DFT results

[TASK on r2SCAN geometries] Mn-doped 4H-SiC (P6₃mc, 3.0×10²¹ cm⁻³, 6.25% of C sites substituted), periodic dopant array (neutral), hexagonal site, first shell 4 Si, lattice not relaxed for doping (undoped r2SCAN), Cs point group at the site, without SOC (remark: not checked against measurements; another form is close in energy, and other methods may prefer it): calculated mean position of the third-lowest in-gap impurity band in the majority-spin channel above E_v = 0.930 eV, calculated bottom of the third-lowest majority-spin impurity band in the gap (above the valence band edge) = 0.64 eV, calculated top of the third-lowest majority-spin impurity band in the gap (above the valence band edge) = 1.12 eV, filling of the third-lowest majority-spin impurity band in the gap = 100 %, share on Mn of the third-lowest majority-spin impurity band in the gap = 81 %, share on Mn's neighbors of the third-lowest majority-spin impurity band in the gap = 6 %